optB86b-vdW on r²SCAN geometries run on orthorhombic TiSi (titanium monosilicide) (Pnma), Cu substitutional on Ti (Cu_{Ti}) (remark: not checked against measurements) finished: solution energy of Cu relative to bulk Cu and bulk Ti = 2.91 eV
optB86b-vdW on r²SCAN geometries run on tetragonal Nb4N3 (I4/mmm), Fe substitutional on Nb (Fe_{Nb}), lowest-energy inequivalent site (remark: not checked against measurements) finished: solution energy of Fe relative to bulk Fe and bulk Nb = 2.23 eV
optB86b-vdW on r²SCAN geometries run on NbN (P-6m2), interstitial In (remark: not checked against measurements; it pushes an atom of Nb off its site) finished: solution energy of In relative to bulk In = 13.93 eV
PBE0-D3(BJ) on r²SCAN+rVV10 geometries run on glassy HfAl2O5, one Ar atom, lowest-energy interstitial site of one cell, centre 2.11 Å from the nearest pristine host atom, shortest contact with the host Ar···O 2.59 Å (remark: not checked against measurements; a learned potential made the glass; bonds of the glass change) finished: energy of solution from the gas phase (negative if energetically favourable) = 1.80 eV